## 4H-carborundum, Zr dopant on a C site (Zr_C), 4H structure, zirconium relaxes away from the quasi-cubic carbon site, net charge +1, 1 electron unpaired
HSE06 (partly with r2SCAN force constants) + T-matrix results
remark: not checked against measurements; the defect's scattering is probably a little low; a charged defect's resonance can depend on the cell's size; leaves out scattering by the defect's spin or reorientation; from a small supercell, whose images affect the defect strongly
lowest resonant phonon-scattering frequency (sharp or broad, from the scattering phase shifts): 4.6 THz

## amorphous 1:3:2 indium-gallium-zinc oxide, Ga atom (neighbours O at 1.86, 1.88 and 2.01 Å; nearest metal Zn at 2.61 Å; 2.84 Å from the defect) with the most spin in its sphere at an O vacancy holding one H (charge 0; as H on metal; the missing O was bonded to 1 In and 2 Ga; nearest metals Ga at 1.7 Å, In at 2.2 Å, Ga at 2.8 Å, Ga at 2.8 Å and Ga at 3.3 Å)
LAK on r2SCAN geometries results
remark: a learned potential made the glass; this form is never the stable one in HSE06
net s spin on the atom (in its PAW sphere): 0.181 electrons
net p spin on the atom (in its PAW sphere): 0.119 electrons
net d spin on the atom (in its PAW sphere): 0.000 electrons

## amorphous indium gallium oxide with an atomic In:Ga ratio of 1:5, Ga atom (bonded to 4 O; 2.67 Å from the defect) at interstitial H (charge -1; as H on metal; nearest metals Ga at 1.6 Å, Ga at 1.7 Å, Ga at 2.7 Å, Ga at 3.1 Å and Ga at 3.1 Å)
DFT-r2SCAN results
remark: not checked against measurements; a learned potential made the glass; usually not the lowest form at this charge; without the cell's charged background, about 0.2 eV higher per unit of positive charge; with the core hole its sign may differ
initial-state Ga 1s binding-energy shift (relative to its element's mean in the defect-free film): 0.11 eV
initial-state Ga 1s binding-energy shift (relative to the same atom without the defect): -0.04 eV

## bixbyite indium sesquioxide (Ia-3), As dopant on an O site (As_O), M_tot = 0 μ_B at q = +5, M_tot = 1 μ_B at q = +4, metastable state at q = +5
HSE06 + one-dimensional multiphonon theory results
remark: it has rearranged away from the named sites; one charge is never the lowest (negative U); an unsure charge correction; one vibration describes it poorly; from an extrapolated curve; other routes probably dominate; such values missed their lab check badly, and real capture can be far faster
direct multiphonon capture cross-section at 300 K (electron capture at charge +5): 7.5e-20 cm²
direct multiphonon capture cross-section at 150 K (electron capture at charge +5): 1.8e-24 cm²
direct multiphonon capture cross-section at 450 K (electron capture at charge +5): 2.9e-18 cm²
direct multiphonon capture coefficient at 300 K (electron capture at charge +5): 1.9e-12 cm³/s
activation energy of the capture cross-section near 300 K (electron capture at charge +5): 0.29 eV

## the reaction PH2* → PH* + H* on Co/Si-terminated CoSi2(110)
harmonic transition-state theory on optB88-vdW//rev-vdW-DF2 results
remark: the same calculation in rev-vdW-DF2 missed its lab check on barriers
log10 of the forward rate constant in s⁻¹ (200 °C): 9.9
log10 of the forward rate constant in s⁻¹ (300 °C): 10.5
log10 of the forward rate constant in s⁻¹ (400 °C): 11.0
log10 of the backward rate constant in s⁻¹ (300 °C, per site at unit coverages): 10.3

## interstitial H near the interface of Al2O3 on In0.5Ga0.5As(110), 0.3 Å into the amorphous Al2O3 from interface 2, the lower (110) face of In0.5Ga0.5As against Al2O3, bonded to 1 As at charge +1, bonded to 1 Al + 1 Ga at charge -1
DFT-HSE06 results
remark: one site in one model; one charge is only metastable; includes a wider rearrangement of the stack; this method missed its lab check
transition level above valence band of In0.5Ga0.5As (+1/-1): 0.62 eV
transition level below conduction band of In0.5Ga0.5As (+1/-1): -0.10 eV
transition level above valence band of amorphous Al2O3 (+1/-1): 3.91 eV
transition level below conduction band of amorphous Al2O3 (+1/-1): 1.53 eV

## 2H-aluminium nitride, Zn dopant on an Al site next to an Al vacancy defect (Zn_Al–v_Al), charge -1, spin 3/2, about Cs symmetry, nucleus: N with 2 Al at 1.83 to 1.84 Å and 1 Zn at 1.97 Å, with the most spin
DFT-HSE06 results
isotropic ¹⁴N hyperfine coupling a: 10.6 MHz
axial ¹⁴N hyperfine coupling b (A∥ = a + 2b): 11.9 MHz
quadrupole coupling eQVzz/h of ¹⁴N: 5.25 MHz
field-gradient asymmetry η: 0.10
net spin on the atom (in its Voronoi cell): 0.797 electrons
net s spin on the atom (in its PAW sphere): 0.021 electrons

## monoclinic zirconium oxide (P21/c), Cl dopant on an O site next to a Mg dopant on a Zr site (Cl_O–Mg_Zr), charge 0, spin 1/2, on the O site with 3 Zr at a mean 2.09 Å, about C1 symmetry, nucleus: Zr with 7 O at 2.09 to 2.21 Å and 1 Cl at 3.26 Å, 2.14 Å from the atom with the most spin
PBEsol on HSE06 geometries results
remark: this charge is never the stable one
quadrupole coupling eQVzz/h of ⁹¹Zr: -33.1 MHz
net spin on the atom (in its Voronoi cell): -0.011 electrons

## amorphous gallium zinc oxide with an atomic Ga:Zn ratio of 2:1, O atom (bonded to 2 Ga and 1 Zn; 3.94 Å from the defect) at an O vacancy (charge +2; the missing O was bonded to 3 Ga; nearest metals Ga at 2.0 Å, Ga at 2.5 Å, Ga at 3.1 Å, Ga at 3.5 Å and Ga at 3.5 Å)
DFT-r2SCAN results
remark: such values missed their lab check; a learned potential made the glass
quadrupole coupling C_Q of ¹⁷O: 5.13 MHz
field-gradient asymmetry η: 0.47

## Al(CH3CH(CH2)CH3)(CH2CHCH2)* → Al(CH3CH(CH2)CH3)* + CH2CHCH2* on the Al-terminated NiAl(100) surface
rev-vdW-DF2 results
remark: this method puts whole depositions too far uphill
reaction energy (each species adsorbed separately): -0.78 eV

## clean GaP (110), reaction Bi (adatom) + P (top layer) → Bi (top layer) + P (adatom) (incorporation of an adatom), 1.25 nm² surface cell
HSE06-D3(BJ)//r2SCAN+rVV10 results
remark: not checked against measurements
incorporation energy (negative if favourable): 0.91 eV

## the reaction H2O* + F* → HF* + OH* on Rh(111) precovered with 11.9 F per nm², 1.01 nm² cell
rev-vdW-DF2 results
remark: this method missed its lab check on clean surfaces' barriers; the barrier may be too low, as DFT didn't follow the whole path; it binds differently on the clean surface
energy of the transition state less that on the clean surface, both relative to the gas: 1.06 eV

## aqueous cleavage of the Si-H bond of SiH2(NH2)-H (a cluster model of hydrogen-rich nitride or polysilazane) by HF, 3 additional explicit water molecules, 1 M etchant, associative mechanism
ωB97M-V/SMD//B3LYP-D4 results
remark: this method missed its lab check
Gibbs energy of the product complex relative to the separated reactants (25 °C): -127.3 kJ/mol

## hydroxylated (-111)-oriented monoclinic HfO2 surface with 2.3 × 10¹⁴ terminal and 2.3 × 10¹⁴ bridging OH per cm², band of the bend of OH bonded to two Hf (mixed with the bend of CH bonded to two C and Ru; the 2nd highest in wavenumber of 4 such; one mode per cell) at the reacting site after the step O-H* + RuCp2 → O-Ru(C5H5)* + CpH, cell area 1.3 nm²
r2SCAN+rVV10 results
remark: not checked against measurements; the product may have lower forms
infrared intensity (per cell, field normal to the surface): 16 km/mol

## diamond cubic elemental silicon, substitutional C dopant next to a substitutional Sb dopant (C_Si–Sb_Si), total magnetic moment 1 μB for q = 0 and 0 μB for q = -1
DFT-HSE06 results
remark: such energies were too low in their lab check
vertical photoionization energy (electron release from charge -1): 0.23 eV
vertical emission energy if radiative (hole capture at charge -1): 0.91 eV

## Ru(0001)-(2×2)-O (hcp hollow, 1/4 ML), band of the skeletal bend at N bonded to two C and two Ru (mixed with the symmetric Ru-N stretch of N bonded to two C and two Ru; the higher in wavenumber of 2 such; one mode per cell) at the reacting site after the step Hf(NMe2)4 → Hf(NMe2)3* + NMe2*, cell area 1.0 nm²
DFT-PBEsol results
remark: not checked against measurements; the product may have lower forms
infrared intensity (per cell, field normal to the surface): 0.2 km/mol

## diamond-cubic Ge (Fd-3m), Bi on Ge's site next to C on Ge's site, in its lowest form at each charge
DFT-HSE06 results
transition level above the valence band top at a hydrostatic volume change of -1.5% (0/-1): 0.628 eV
transition level above the valence band top at a hydrostatic volume change of +1.5% (0/-1): 0.593 eV
transition level above the valence band top at -2% biaxial strain in the (001) plane in the most favourable orientation (0/-1): 0.524 eV
transition level above the valence band top at +2% biaxial strain in the (001) plane in the most favourable orientation (0/-1): 0.386 eV
transition level above the valence band top at -1% strain under uniaxial stress along [110] in the most favourable orientation (0/-1): 0.534 eV
transition level above the valence band top at +1% strain under uniaxial stress along [110] in the most favourable orientation (0/-1): 0.542 eV

## tetragonal PbZr0.5Ti0.5O3(001) thin film (space group P4mm) with iridium (001) top and bottom electrodes shorted together, 16 cation planes thick, ending in (Zr,Ti)O2 below and PbO above, ordered alloy, fcc Ir strained to fit the film, abrupt single-domain model, polarized toward the top interface
PBEsol on r2SCAN+rVV10 geometries results
remark: the same calculation in HSE06 missed its lab check
electron barrier (interface that the polarization points away from): 0.97 eV
electron barrier (interface that the polarization points toward): 1.18 eV
hole barrier (interface that the polarization points away from): 1.42 eV
hole barrier (interface that the polarization points toward): 1.21 eV

## bromine loss from adsorbed SiBr2I (SiBr2I* → SiBrI* + Br*) on the Si/Ti-terminated C54-TiSi2(131) slab with bulk axes a < b < c
harmonic transition-state theory on optB88-vdW//rev-vdW-DF2 results
remark: the same calculation in rev-vdW-DF2 missed its lab check on barriers; a bond is so stretched that an adsorbate may be little more than its pieces
log10 of the backward rate constant in s⁻¹ (300 °C, per site at unit coverages): 1.1

## the aqueous cleavage of the Si-Si bond of SiF-Si under the dimer of a nine-atom cage cut from Si(100) and capped with H (a cluster model of silicon) by water, 3 further explicit waters, in pure water, an alternative to the lowest path found, associative path
r2SCAN-D4/SMD//B3LYP-D4 results
remark: this method missed its lab check; rough, as a constrained structure stands in for a saddle
Gibbs energy barrier at 25 °C (largest rise from the reactants or any minimum reached first): 84.3 kJ/mol

## hydroxylated α-Al2O3(1-102), with 4.1 terminal OH and 4.1 bridging OH per nm², after adsorbing 1.6 HF per nm², removal of one surface atom as H2O(g), 1.22 nm² surface cell
HSE06//r2SCAN+rVV10 results
remark: not checked against measurements; an upper bound; the starting surface has a lower form
removal energy (at the easiest site found, with any ligands taken from the surface): 1.55 eV

## BaZrO3 (Pm-3m), cleavage on the (110) plane, cubic perovskite structure, a cut that shares one atomic plane's atoms between the two sides, with O outermost on both sides
DFT-r2SCAN results
remark: this cut was chosen for its relaxed work, and a flat one may break fewer bonds
traction (at a rigid opening of 0.15 Å): 14.5 GPa
traction (at a rigid opening of 0.3 Å): 23.1 GPa
traction (at a rigid opening of 0.45 Å): 27.4 GPa
traction (at a rigid opening of 0.6 Å): 28.7 GPa
traction (at a rigid opening of 0.8 Å): 27.6 GPa
traction (at a rigid opening of 1.05 Å): 23.8 GPa

## the gas-phase dissociation TaO(OH)(OtBu)2 → TaO(OH)(OtBu) + OtBu
PBE0-D3(BJ)//ωB97X-D3(BJ) results
remark: not checked against measurements
bond dissociation energy at 0 K: 5.03 eV

## gaseous V(SH)3, name: tris(sulfanyl)vanadium
binary-encounter-Bethe (BEB) theory on G0W0 levels//ωB97X-D3(BJ) results
remark: not checked against measurements
peak total electron-impact ionization cross section: 16.6 Å²
electron energy at the peak of the ionization cross section: 65 eV